Crystal; Symmetry; Case; Functional; CBM effective mass [m_0]
orthorhombic ordered Ge0.5Si0.5O2; Pmn21, No. 31; -; DFT-PBE; 0.38
trigonal ordered Sc0.5In0.5N; P3m1, No. 156; 1 + 1 superlattice; DFT-PBE; 0.21